DFT results

1. alpha-Al2O3 in R-3c, N on O's site next to a vacancy of Al, charge -1, spin 1/2, about C1 symmetry: PBEsol on HSE06 geometries net spin on all the Al atoms 0.02 electrons, net spin on all the N atoms 0.77 electrons, net spin on all the O atoms 0.21 electrons
2. α-quartz SiO2 in P3221, Al on Si's site next to C on Si's site, charge 0, spin 1/2, about C1 symmetry: HSE06 net spin on all the Al atoms 0.00 electrons, net spin on all the C atoms 0.00 electrons, net spin on all the O atoms 1.00 electrons, net spin on all the Si atoms 0.00 electrons
3. 2H-aluminium nitride, O–vacancy complex (O_N–V_Al), spin-1/2 center with charge -1 and roughly C1 symmetry: HSE06 net spin on all the Al atoms 0.01 electrons, net spin on all the N atoms 0.99 electrons, net spin on all the O atoms 0.00 electrons